Computed values

GGA-PBEsol predicts that a neutral Ta vacancy (next to 5 Si, 6 Ta and 4 V) in Ta5V5Si6 (space group Amm2) (32-atom cell, from the pure elements) has a formation energy E_f of 2.9 eV. GGA-PBEsol predicts that a neutral Ti(Hf) center in HfTi3C2 (space group P63/mmc) (48-atom cell, from the pure elements) has a formation energy E_f of 0.1 eV. GGA-PBEsol predicts that the (100) facet of LaAu2GaSn (space group P4/nmm) (9.1 Å film) has a workfunction of 4.1 eV. HSE predicts that NaMg15C24 (space group Cm) (remark: doubtful: the cells may be in different spin or electronic states, so their differences needn't come from the stated change) has a calculated widest band gap in the vicinity of the Fermi level of 2.042 eV. DFT-LDA predicts that the (010) facet of RbNa4I5 (space group C2/m) (6.9 Å film) has an ionization energy of 5.3 eV. HSE gives a neutral Cu vacancy in LuCu2O4 (space group I41/a) (28-atom cell) an electronic DOS in a window of about ±0.4 eV centered on the Fermi energy of 0.001 states/eV per atom, a M_tot per cell of 1 Bohr magnetons and a maximum atom-resolved spin moment of 0.695 Bohr magnetons. r²SCAN predicts that the (001) facet of LaPd4Sn6 (space group I-42m) (15.0 Å film) has an electronic DOS in a window of about ±0.2 eV centered on the Fermi energy of 0.435 states/eV per atom. HSE predicts that a neutral O vacancy (4-fold site) in BaMg2As2O8 (space group R-3) (52-atom cell) has a calculated widest band gap in the vicinity of the Fermi level of 4.687 eV and a calculated ε(lowest unoccupied) − ε(highest occupied) of 4.687 eV. HSE gives Cs4BeAs2 (space group R-3m) a Voigt–Reuss–Hill shear modulus of 6.02 GPa, a Hill-averaged Young's modulus of 15.70 GPa, an elastic modulus C11 of 22.33 GPa, an elastic modulus C12 of 10.62 GPa, an elastic modulus C13 of 5.53 GPa and an elastic modulus C33 of 31.76 GPa. PET-MAD-S 1.6+D3(BJ) (machine-learned potential) predicts that SrCaIn2Al2Te5Se3 (space group P1) has a shear sound speed (polycrystalline) of 1.792 km s⁻¹ and a θD from elastic constants of 188.0 K. PBEsol+D3 predicts that chalcopyrite copper indium telluride has a calculated ε(lowest unoccupied) − ε(highest occupied) of 0.071 eV. N12 gives ZrTiAs2TeSe (space group Imm2) (remark: doubtful: it includes the strain energy of another functional's geometry) a mixing energy relative to ZrTiAs2Te2 and ZrTiAs2Se2 in the Imm2 structure of 26.73 meV per atom. GGA-PBEsol gives In3Ga5Al2As2Sb8 (space group Pm) a mixing energy relative to In4AlAsSb4 and Ga4AlAsSb4 in the R3m structure of 17.27 meV per atom. HSE12s predicts that Pd2Al (space group Pnma) has an electronic DOS in a window of about ±0.4 eV centered on the Fermi energy of 0.284 states/eV per atom. r2SCAN+rVV10 predicts that the (010) facet of Ag2Cr2SiS6 (space group C2/m) (10.2 Å film) (remark: not the ground state; doubtful: it includes the strain energy of another functional's geometry) has a γ_surf of 0.9 J/m2. r2SCAN+D3(BJ) gives Au2AgAl (space group P4/mmm) (remark: doubtful) a Fermi velocity averaged over the Fermi surface of 10.20 10⁵ m/s. DFT-LDA predicts that the (100) facet of ZrTaN3 (space group Pnma) (5.7 Å film) has an ionization energy of 5.7 eV. r2SCAN+SOC gives Pt6Cu5Sb (space group Immm) (remark: doubtful: it includes the strain energy of another functional's geometry) an E_form of -0.2 eV/atom. AM05 gives a Pd(Cu) center in delafossite copper gallium oxide (space group R-3m) (25% Pd) (remark: doubtful) a M_tot per cell of 0.000 Bohr magnetons and a maximum atom-resolved spin moment of 0.000 Bohr magnetons. r²SCAN predicts that a Ta(Ti) center in pseudobrookite magnesium dititanate (1 in 12) has a M_tot per cell of 1 Bohr magnetons and a maximum atom-resolved spin moment of 0.116 Bohr magnetons. HSE predicts that the (100) facet of Ti3InN (space group C2/m) (8.9 Å film) has a calculated energy gap of 0.0 eV. GGA-PBEsol predicts that NaYSSe (space group R3m) has a θD from elastic constants of 312.0 K. r²SCAN gives Y substituting for Ba in BaAuSb (space group P63/mmc) (1 in 8) (remark: doubtful) a M_tot per cell of 0.000 Bohr magnetons and a maximum atom-resolved spin moment of 0.000 Bohr magnetons. r²SCAN gives Nb20LiGa15 (space group Amm2) an a-axis length of 10.86 Å, a b-axis length of 13.82 Å and a c of 7.931 Å.